We ran PW91 on Ge2Al2Te5 (space group P-3m1) (+2.4% equibiaxial strain in (0001), other strain components zero) (remark: doubtful) and found that its DOS within ~0.2 eV of EF is 0.108 states/eV per atom.